DFT results

According to GGA-PBEsol, Hg_Ag in Au6Ag2Zn3 (space group C2/m) (1 out of 6) has a density of states within about 0.4 eV of the Fermi level of 0.245 states/eV per atom.
According to r²SCAN, Pt2NiZn (space group P4/mmm) has a density of states within about 0.4 eV of the Fermi level of 0.878 states/eV per atom.
At the v2-sregTM level, Ba2Au (space group Fd-3m) shows a density of states within about 0.4 eV of the Fermi level of 0.959 states/eV per atom.
According to LDA, Sr2Ni2SnGe3 (space group Cm) has a density of states within about 0.4 eV of the Fermi level of 0.504 states/eV per atom.
At the r²SCAN level, Va_Sc (q = 0) (next to 3 As and 3 Te) in Sc6GeAs2Te3 (space group P-1) (simulation box of 36 atoms) shows a density of states within about 0.4 eV of the Fermi level of 0.288 states/eV per atom.
According to HISS, a neutral Ca vacancy (17-fold site) in Ca3Mg3In8 (space group C2/m) (28-atom cell) has a density of states within about 0.4 eV of the Fermi level of 0.280 states/eV per atom.
According to HSE, Va_La (q = 0) in CaLaIr (space group Pnma) (simulation box of 24 atoms) has a density of states within about 0.4 eV of the Fermi level of 0.465 states/eV per atom.
At the rMS-RPBEl level, a neutral Cu vacancy in KCuF3 (space group Pm-3m) (40-atom cell) shows a density of states within about 0.4 eV of the Fermi level of 0.306 states/eV per atom.